Simulation summary

Q: What does r²SCAN give for In on Si's site near the interface of amorphous SiO2 on amorphous InGaZnO4 (model 2) (at a depth of 5.7 Å in amorphous SiO2 from interface 1, 4-fold coordinated by O) (remark: one site in one model; shallow levels aren't counted)?
A: The charge state stable throughout the band gap of amorphous InGaZnO4 is -1 e.

Task: estimate the HISS result for Ta on Al's site near the interface of amorphous Al2O3 on amorphous InGaZnO4 (0.4 Å into the amorphous Al2O3 from interface 2, at a site bonded to 4 O) (remark: one site in one model; shallow levels aren't counted; includes a wider rearrangement of the stack).
Answer: charge state stable throughout the band gap of amorphous InGaZnO4 2 e